Computed values

We ran r2SCAN on an O atom (bonded to 2 In and 2 Ga at 1.91 to 2.23 Å) in amorphous phase of InGaZnO$_{4}$ (3 K/ps quench) (melt-quench model no. 1, without defects) (remark: such values missed their lab check; a learned potential made the glass) and found that its ¹⁷O quadrupolar coupling constant C_Q is -2.01 MHz and its asymmetry parameter of the nuclear quadrupole interaction is 0.84.